First-principles data

We ran PET-OMat-S (machine-learned potential) on CuV2 (P-3m1) and found that its volume is 13 Å³/atom.

We ran HSE06 on CoFe2NiPt2 (P4mm) (remark: doubtful: the cell isn't fully relaxed) and found that its volume is 13 Å³/atom.

When BaCuFSe (P4/nmm) is calculated with HSE06, the energy of formation is -2.2 eV/atom.

We ran HSE06 on CdHg5SSe5 (P3m1) and found that its energy of formation is -0.4 eV/atom.

We ran PET-OMAD-S+D3(BJ) (machine-learned potential) on AgH4NSe4W (I-4) (remark: without LO-TO splitting) and found that its top optical phonon is 3206 cm-1.

When CaO8P2Si (C2/c) is calculated with r²SCAN, the computed smallest direct gap is 6.791 eV.

When Ga4AlP3Sb2 (Imm2) is calculated with PBEsol, the hole mass (harmonic mean over directions) is 0.144 m_e.

When Co4FeMn3 (Im-3m) is calculated with MEAM (force field) (remark: without LO-TO splitting), the top optical phonon is 307 cm-1.